1. elementary step MoO₂Cl₂* + B* ⟶ MoO₂Cl* + BCl* on B-precovered Mo(110) at 23.2 B per nm², 1.12 nm² cell: rev-vdW-DF2 (remark: this method missed its lab check on clean surfaces' barriers; the barrier may be far too high, as the path may not begin at the reactant's lowest pose) activation energy relative to the separately adsorbed reactants 2.32 eV
2. cyclo[C(CH(CH₃)₂)CHCC(CH₃)(O)CHCH]* + O* → cyclo[C(CH(CH₂)(CH₃))CHCC(CH₃)(O)CHCH]* + OH* on Ru(101̄5): r2SCAN+rVV10//rev-vdW-DF2 (remark: the same calculation in rev-vdW-DF2 missed its lab check) activation energy relative to the separately adsorbed reactants 1.41 eV